{"compound": "SrPa(BO₃)₂", "space_group": "R3̄", "method": "r2SCAN", "electron mass m* in the basal (ab) plane [m_e]": 1.7, "effective electron mass in the c direction [m_e]": 2.1}
{"compound": "RbPbVBr₆", "space_group": "C2", "method": "r2SCAN+U+rVV10", "electron effective mass along b [m_e]": 10, "electron mass in a direction 4° away from the perpendicular to the b–c plane [m_e]": 22}
{"compound": "BaYCuO₃", "space_group": "Cmcm", "method": "r2SCAN", "electron mass parallel to the a-axis [m_e]": 0.67, "effective electron mass in the c direction [m_e]": 3.1, "electron effective mass along b [m_e]": 11}
{"compound": "Li6BiSb", "space_group": "R-3m", "method": "r2SCAN", "electron mass m* in the basal (ab) plane [m_e]": 0.35, "effective electron mass in the c direction [m_e]": 0.34}
{"compound": "YbYS₃", "space_group": "Cmcm", "method": "r2SCAN", "electron effective mass along b [m_e]": 4.3, "effective electron mass in the c direction [m_e]": 6.5, "electron mass parallel to the a-axis [m_e]": 9.1}
{"compound": "C₁₃H₁₀Br₂N₂O", "space_group": "P2₁2₁2", "method": "r2SCAN+rVV10", "effective electron mass in the c direction [m_e]": 2.1, "electron effective mass along b [m_e]": 4.4, "electron mass parallel to the a-axis [m_e]": 30}
{"compound": "CoN2F2", "space_group": "P-3m1", "method": "r2SCAN+rVV10", "electron mass m* in the basal (ab) plane [m_e]": 21}
{"compound": "RbNiI₃", "space_group": "P6₃/mmc", "method": "r2SCAN+U+rVV10", "electron mass m* in the basal (ab) plane [m_e]": 3.0, "effective electron mass in the c direction [m_e]": 14}
{"compound": "RbAgF₄", "space_group": "I4/mcm", "method": "r2SCAN", "electron mass m* in the basal (ab) plane [m_e]": 14, "effective electron mass in the c direction [m_e]": 4.7}
{"compound": "KCaNiCl₆", "space_group": "C2", "method": "r2SCAN+U+rVV10", "electron effective mass along b [m_e]": 4.4}
{"compound": "CsAuThSe₃", "space_group": "Cmcm", "method": "r2SCAN+rVV10", "electron mass parallel to the a-axis [m_e]": 0.63, "electron effective mass along b [m_e]": 1.5, "effective electron mass in the c direction [m_e]": 1.9}
{"compound": "Li₆AtBr₅", "space_group": "C2/m", "method": "r2SCAN", "electron effective mass at 3° from the normal to the ab plane [m_e]": 0.34, "conduction-band effective mass normal to that direction [m_e]": 0.35}
{"compound": "C₁₀H₁₀CdCl₂N₂", "space_group": "P2₁/c", "method": "r2SCAN+rVV10", "electron mass parallel to the a-axis [m_e]": 2.6, "electron effective mass along b [m_e]": 5.4, "effective electron mass along c* [m_e]": 40}
{"compound": "ZrSiTe₄", "space_group": "Cmc2₁", "method": "r2SCAN+rVV10", "electron mass parallel to the a-axis [m_e]": 0.39, "effective electron mass in the c direction [m_e]": 0.49, "electron effective mass along b [m_e]": 0.56}
{"compound": "Ag2CuBr2Cl", "space_group": "Cmc21", "method": "r2SCAN+rVV10", "electron effective mass along b [m_e]": 0.26, "effective electron mass in the c direction [m_e]": 0.33, "electron mass parallel to the a-axis [m_e]": 0.43}
{"compound": "SrNdAuTe₃", "space_group": "Cmcm", "method": "r2SCAN+rVV10", "electron mass parallel to the a-axis [m_e]": 0.34, "effective electron mass in the c direction [m_e]": 1.2, "electron effective mass along b [m_e]": 1.7}
{"compound": "Rb₂Li₃AlO₄", "space_group": "Ibam", "method": "r2SCAN", "effective electron mass in the c direction [m_e]": 0.41, "electron mass parallel to the a-axis [m_e]": 0.48, "electron effective mass along b [m_e]": 0.48}
{"compound": "Rb₂MnSnI₆", "space_group": "R3̄", "method": "r2SCAN+U+rVV10", "electron mass m* in the basal (ab) plane [m_e]": 0.47, "effective electron mass in the c direction [m_e]": 0.46}
{"compound": "Cs₂PbCl₂F₂", "space_group": "I4/mmm", "method": "r2SCAN+rVV10", "electron mass m* in the basal (ab) plane [m_e]": 0.54, "effective electron mass in the c direction [m_e]": 1.1}
{"compound": "PaIO6", "space_group": "R-3", "method": "r2SCAN", "electron mass m* in the basal (ab) plane [m_e]": 7.0, "effective electron mass in the c direction [m_e]": 1.4}
{"compound": "CsRbMoS₄", "space_group": "P2₁/m", "method": "r2SCAN+rVV10", "electron effective mass along b [m_e]": 1.3, "electron effective mass in a direction tilted 3 degrees from the c axis [m_e]": 4.6, "electron mass in a direction 3° away from the perpendicular to the b–c plane [m_e]": 9.5}
{"compound": "C₁₅H₁₅NO₃", "space_group": "P2₁", "method": "r2SCAN+rVV10", "electron effective mass along b [m_e]": 7.2, "electron mass parallel to the a-axis [m_e]": 16}
{"compound": "Al₂O₃ (alumina)", "space_group": "R3̄", "method": "r2SCAN", "electron mass m* in the basal (ab) plane [m_e]": 0.40, "effective electron mass in the c direction [m_e]": 0.43}
{"compound": "NaCd₂ScCl₈", "space_group": "P2/m", "method": "r2SCAN+rVV10", "me* at 2° from [101̄] [m_e]": 1.0, "me* at 6° from [101] [m_e]": 1.4, "electron effective mass along b [m_e]": 2.1}
{"compound": "Tl₂InP₂S₇", "space_group": "C2/m", "method": "r2SCAN+rVV10", "electron effective mass in a direction tilted 5 degrees from the c axis [m_e]": 0.79, "electron effective mass along b [m_e]": 0.81, "electron mass in a direction 5° away from the perpendicular to the b–c plane [m_e]": 1.6}
{"compound": "KNaCuCl₃", "space_group": "Cmcm", "method": "r2SCAN", "electron mass parallel to the a-axis [m_e]": 0.38, "effective electron mass in the c direction [m_e]": 0.45, "electron effective mass along b [m_e]": 0.47}
{"compound": "RaCeCuS₃", "space_group": "Cmcm", "method": "r2SCAN+rVV10", "electron mass parallel to the a-axis [m_e]": 0.43, "electron effective mass along b [m_e]": 0.72, "effective electron mass in the c direction [m_e]": 1.0}
{"compound": "CaNbO₂N (calcium niobium oxynitride)", "space_group": "Pmc2₁", "method": "r2SCAN", "electron mass parallel to the a-axis [m_e]": 1.5, "effective electron mass in the c direction [m_e]": 1.6, "electron effective mass along b [m_e]": 1.7}
{"compound": "LiCuF3", "space_group": "Cc", "method": "r2SCAN", "electron mass in a direction 12° away from the perpendicular to the b–c plane [m_e]": 10, "electron effective mass in a direction tilted 12 degrees from the c axis [m_e]": 19, "electron effective mass along b [m_e]": 24}
{"compound": "Bi₂MnCl₈", "space_group": "C2/m", "method": "r2SCAN+U+rVV10", "electron effective mass along b [m_e]": 0.42, "me* at 28° from [101] [m_e]": 1.2, "me* at 21° from [101̄] [m_e]": 9.1}
{"compound": "Li₂Nb₄O₁₁", "space_group": "C2/m", "method": "r2SCAN+rVV10", "electron effective mass along b [m_e]": 0.70, "electron effective mass at 18° from the normal to the ab plane [m_e]": 1.9}
{"compound": "Rb2VTe3", "space_group": "P-1", "method": "r2SCAN+rVV10", "me* at 14° from [11̄1̄] [m_e]": 2.9, "electron effective mass at 26° from the b axis [m_e]": 3.6, "me* at 13° from [11̄1] [m_e]": 30}